DFT-PBEsol gives Tl2PbICl3 in Cm (remark: doubtful: the cell and its end members may not have kept one structure) a Tl2PbI4–Tl2PbCl4 mixing energy (C2/m endmembers as reference) of 3.569 meV atom⁻¹. DFT-r2SCAN gives cubic LaS4Sc3 in Pm-3m an E_f of -2.06 eV atom⁻¹. GFN1-xTB (tight binding) predicts that tetragonal AsGa2InP2 in I-4m2 ((001) in-plane biaxial strain of +3.6%) has a cell volume per atom of 24.3 Å³/atom. SevenNet-l3i5 (machine-learned potential) gives orthorhombic ordered Ta0.5Nb0.5As0.5P0.5 in Pmm2 ((001) in-plane biaxial strain of -1%) (remark: without LO-TO splitting) a highest optical phonon frequency at Γ of 350 cm-1. rev-vdW-DF2 predicts that tetragonal Pb2SSe2Sn in I4mm has a computed smallest valence-to-conduction band gap at the same k-point of 0.362 eV. DFT-HSE06 predicts that tetragonal AgIn2NaS4 in I-4 has a computed smallest valence-to-conduction band gap at the same k-point of 2.241 eV. r2SCAN+D3(BJ)-ATM predicts that orthorhombic Ba6Se5Te3Zr in Fmm2 (remark: doubtful: it includes the strain energy of another functional's geometry) has an E_f of -2.06 eV atom⁻¹. r2SCAN50 gives tetragonal ordered Mg0.5Cd0.5Se in I-42d a computed smallest valence-to-conduction band gap at the same k-point of 4.900 eV. DFT-PBEsol gives cubic Ca3InO in Pm-3m (at p = 6 GPa) an average DOS within approximately ±0.2 eV of the Fermi level of 0.741 states/eV per atom, a Drude ħω_p (rms average over x, y and z) of 3.556 eV and a direction-averaged resistivity scaling figure of merit (ρ0λ) of 15.47 10⁻¹⁶ Ω m². DFT-HSE06 gives LiCaBN2 in I-4m2 a cell volume per atom of 16.2 Å³/atom. DFT-HSE06 gives triclinic Al2SeTe3Zn in P1 (-0.75% uniaxial strain parallel to [001]) a computed band gap of 2.46 eV. DFT (LDA) gives orthorhombic ordered Mg0.2Cd0.4Zn0.4Se in Imm2 a computed band gap of 0.85 eV.